DFT results

DFT-HSE06 gives an added B atom (bonded to 1 O at 1.37 Å and 2 N at 1.47 to 1.53 Å; 1.6 Å into the amorphous Si4O5N2 from the interface) at a Si dangling bond (backed by two N and one O) with B in place of the Si (charge 0; 1.6 Å into the amorphous Si4O5N2 from the interface) in a stack of Si4O5N2/Si(001) stack (remark: one small model of the interface) an intrinsic-atomic-orbital (IAO) charge of B (ground state) of 0.58 e.